Compound	Space group	Case	Theory	Calculated E_gap [eV]
MgCoIrSn	F-43m	on the lattice of MgRuIrSn	GGA-PBEsol	0.00
monoclinic C10H4N2S2	P21/c, no. 14	(010) biaxial strain, ε∥ = +3%, ε⊥ = 0	HSE06+D3(BJ)	2.81